DFT results

* clean RuAl(110) surface, surface Ru atom (bonded to 6 Al and 4 Ru, and to Br of the adsorbate; 0.1 Å above the adsorbate-free surface's top heavy atom; one of 2 alike) beside intact adsorbed SiBr4, coverage 1.00 per nm²: RPBE ΔSCF on r²SCAN+rVV10 geometries (remark: its lab check passed, but had no case like this; its calibration, in a metal, may not carry over; at best metastable, as a reacted form is lower) BE(Ru 3d5/2) relative to the Fermi edge with single-line experimental calibration 278.72 eV
* clean Ru(0001) surface, surface Ru atom (bonded to 9 Ru, and to O of the adsorbate; level with the adsorbate-free surface's top heavy atom) beside intact adsorbed SiMe3(OH), coverage 0.99 per nm²: PBEsol ΔSCF on r²SCAN+rVV10 geometries (remark: its lab check passed, but had no case like this) BE(Ru 3d5/2) relative to the Fermi edge with single-line experimental calibration 279.86 eV, Ru 3d5/2 core-level shift with respect to the substrate line -0.13 eV
* gaseous ruthenium tetroxide (RuO4), Ru atom (bonded to 4 O), isolated molecule: RPBE ΔSCF on r²SCAN+rVV10 geometries (remark: its lab check passed, but lacked some of these elements; its calibration, in a metal, may not carry over; functionals disagree widely; less sure for a transition metal in a compound) Ru 3d5/2 BE (vs. E_vac, one-point calibration to experiment) 294.88 eV